Computed values

We ran rev-vdW-DF2//r2SCAN+rVV10 on the reaction [C2H3O2]* + Ta(NMe2)5 → NMe2* + [C2H3O2]Ta(NMe2)4 (Ta(NMe2)5 = pentakis(dimethylamido)tantalum) at a full inhibitor layer of acetic acid (bound by AcOH + OH* → C2H3O2* + H2O; 3.4 per nm²), less one molecule per cell, on amorphous SiO2 with 4.1 OH per nm² (1.45 nm² cell) (remark: not checked against measurements; one patch of a glass that a learned potential made; the separated products may be too high; the slab has a lower form) and found that its net reaction energy with reactants and products at infinite separation is -0.37 eV.
We ran ωB97M-V//ωB97X-D3(BJ) on gaseous MoBr(CO)2 (name: bromodicarbonylmolybdenum) (remark: a ground state's spin is unsure) and found that its E(cation//cation) − E(cation//neutral) is -0.66 eV and its anion relaxation energy (E$_{relaxed}$ − E$_{neutral}$ geometry) is -0.35 eV.
When a surface Co atom (bonded to 9 Co, and to C of the adsorbate; 0.2 Å above the adsorbate-free surface's top heavy atom; one of 2 alike) beside intact adsorbed Mo(CO)6 on uncovered (0001) face of cobalt (areal coverage of 1.19 per square nanometer) is calculated with PBEsol ΔSCF on r2SCAN+rVV10 geometries (remark: its lab check passed, but had no case like this; its calibration, in a metal, may not carry over; at best metastable, as a reacted form is lower; about the mean of a spin-split line), the binding energy E$_b$ of the cobalt 2p3/2 level with respect to the Fermi energy after calibration to one experimental line is 778.23 eV.
We ran scalar-relativistic LDA on a pair of neutral Ar and Y atoms in vacuum (state: lowest found, energy reference: free atoms) (remark: not checked against measurements) and found that its V(r = 0.25 Å) is 7674.3 eV, its V(r = 0.3 Å) is 5028.5 eV, its V(r = 0.35 Å) is 3497.9 eV, its V(r = 0.4 Å) is 2499.3 eV, its V(r = 0.45 Å) is 1776.0 eV and its V(r = 0.5 Å) is 1294.9 eV.
We ran r2SCAN+rVV10//rev-vdW-DF2 on MoCl$_5$* + Al* -> MoCl$_4$* + AlCl* on Mo (110) (remark: the same calculation in rev-vdW-DF2 missed its lab check; close to its periodic image, so may depend on the cell's size; only an estimate, as no saddle converged; further bonds break past the saddle) and found that its E$_{act}$ vs. separately adsorbed reactants is 0.52 eV.
When a pair of neutral Co and Hg atoms in vacuum (unrestricted formalism, lowest electronic state obtained) is calculated with scalar-relativistic r2SCAN, the spin-squared expectation value ⟨S²⟩ at 0.35 Å is 0.75, the spin-squared expectation value ⟨S²⟩ at 0.4 Å is 0.76, the spin-squared expectation value ⟨S²⟩ at 0.45 Å is 0.76, the spin-squared expectation value ⟨S²⟩ at 0.5 Å is 0.76, the spin-squared expectation value ⟨S²⟩ at 0.6 Å is 0.76 and the spin-squared expectation value ⟨S²⟩ at 0.7 Å is 0.76.
We ran DD-PBE0 on HSE06 geometries on the vacancy-Ti pair ($\mathrm{V_{C}}$–$\mathrm{Ti_{Si}}$) in 4H-silicon carbide (4H polytype, charge -1, spin 1/2, on the hexagonal site of C and the quasi-cubic site of Si, about Cs symmetry, nucleus: Si with 3 C at 1.90 to 1.91 Å and 1 Ti at 2.63 Å, 2.63 Å from the atom with the most spin) and found that its atomic spin population (Voronoi partitioning) is 0.017 electrons.
We ran ωB97X-D3(BJ) on gaseous InH(OtBu) (name: (tert-butoxo)hydridoindium) and found that its vibrational zero-point energy is 3.552 eV.